Computed values

Formula & Symmetry & Functional & Remark & Magnetic moment [μB per atom] \\
\hline
orthorhombic ordered Ba$_{0.8}$Sr$_{0.2}$O & Cmcm & HSE06 & - & 0.00 \\
monoclinic Be$_{13}$Cu$_{2}$Te$_{14}$ & Pm & r2SCAN & - & 0.00 \\
PoTe3O12 & R-3 & r2SCAN & - & 0.00 \\
tetragonal beryllium imide & P4/nmm & r2SCAN+rVV10 & - & 0.00 \\
rhombohedral Pt$_{2}$Fe$_{6}$YbBaSb$_{24}$ & R$\bar{3}$ & r2SCAN & - & 0.00 \\
monoclinic TiSe$_{7}$ & P2$_{1}$/m & r2SCAN+D4 & - & 0.00 \\
tetragonal Ti$_{2}$LuLaO$_{5}$S$_{2}$ & I4mm & r2SCAN & - & 0.00 \\
Ag2TiMoO6 & R3, No. 146 & r2SCAN+U & - & 0.00 \\
tetragonal Be$_{3}$ZnSe$_{4}$ & I$\bar{4}$2m & r2SCAN & - & 0.00 \\
cubic Ga$_{2}$RuLi & Fm$\bar{3}$m & r2SCAN & - & 0.00 \\
tetragonal In$_{2}$ZnSiAs$_{4}$ & I$\bar{4}$2m & r2SCAN & - & 0.00 \\
rhombohedral MoTi$_{2}$C$_{2}$N & R$\bar{3}$m & r2SCAN & - & 0.00 \\
cubic perovskite PaRbO$_{3}$ & - & HSE06 & - & 0.00 \\
orthorhombic Ni$_{2}$Co & Cmcm & r2SCAN & - & 1.12 \\
triclinic Co$_{3}$Si$_{4}$O$_{10}$Cl$_{2}$ & P$\bar{1}$ & r2SCAN+U+rVV10 & the magnetic order is undecided & 0.47 \\
CaTiO3 & Pca21 & r2SCAN & - & 0.00 \\
antiperovskite ZnNi$_{3}$N & - & r2SCAN & - & 0.00 \\
LiAlSi7As2 & P63mc & r2SCAN & - & 0.00 \\
alpha-ZrBa$_{2}$F$_{8}$ & - & r2SCAN+rVV10 & - & 0.00 \\
rhombohedral germanium selenide & R3m & r2SCAN & - & 0.00 \\
orthorhombic NbTiBaRbO$_{6}$ & Imm2 & r2SCAN & - & 0.00 \\
tetragonal Ir$_{2}$Mg$_{3}$ & I4/mmm & PBEsol & - & 0.00 \\
half-Heusler CoHfSb & F$\bar{4}$3m & r2SCAN & - & 0.00 \\
orthorhombic NbHf$_{2}$ScN$_{4}$ & Cmmm & r2SCAN & - & 0.00 \\